First-principles data

a Ge dangling bond (backed by three Ge) near the interface of nitrided GeO2 on Ge(001), 0.9 Å into the Ge from interface 2 by TASK (remark: one site in one model; one charge is only metastable; the same calculation in HSE06 failed its lab check on Si and SiC) => +1/0 CTL with respect to the VBM of Ge -0.56 eV, 0/-1 CTL with respect to the VBM of Ge -0.02 eV